PBE+rVV10L gives the (100) surface of HfCoNiSi2 (I-4m2) (7.4 Å film) a workfunction of 4.53 eV.
LDA predicts that the (010) face of Ga1 In1 Sb2 (Cm, #8) (11.4-Å-thick slab) has a workfunction of 4.54 eV.
rev-vdW-DF2 predicts that the (100) surface of PtPdSi2 (Pmn21) (3.5 Å film) has a workfunction of 5.02 eV.
PBE gives the (100) surface of D023 HfAl3 (I4/mmm) (3.9 Å film) a workfunction of 4.10 eV.
RPBE predicts that the (0001) surface of hcp Ag (P63/mmc) (9.4 Å film) has a workfunction of 4.25 eV. As measured, Ag (Fm-3m) has a work function of 4.3 eV (bulk).
r²SCAN predicts that the (100) face of C1 Nb2 (Pnma, #62) (5.4-Å-thick slab) has a workfunction of 3.31 eV.
PBEsol gives the (001) face of B33 ZrNi (Cmcm, #63) (12.2-Å-thick slab) a workfunction of 3.33 eV.
PBE predicts that a slab model of the (100) surface of Mo1 Nb1 (thickness ≈ 8 Å, Ta substituted for the outermost Mo) has a workfunction of 3.79 eV.
revPBE+D3 predicts that a 2D slab of Ge2 S4 Se3 Sn2 Te1 (remark: doubtful) has a workfunction of 5.36 eV.
PBEsol gives the (001) face of alpha-ZrSi (10.6-Å-thick slab) a workfunction of 3.92 eV.
PBE predicts that the (0001) surface of Al2Cu (P-3m1) (6.2 Å film) has a workfunction of 4.35 eV.
r²SCAN predicts that a slab model of the (100) surface of Ge1 Si1 Ti2 (film thickness ~7 Å, plane indexed on the ordered lattice) has a workfunction of 3.94 eV.
WC gives the (100) surface of TiMo5 (P2/m) (5.5 Å film) a workfunction of 3.42 eV.
r²SCAN predicts that the (010) surface of RuNiGe2 (Pmn21) (5.6 Å film) has a workfunction of 4.66 eV.
r²SCAN+rVV10 predicts that a (110) film of RuNiSi2 (about 8 Å thick, with Ir for the outermost Ru) has a workfunction of 5.07 eV.
vdW-DF-cx gives the (001) face of MoSi2-type Au₂Al (4.4-Å-thick slab) a workfunction of 4.27 eV.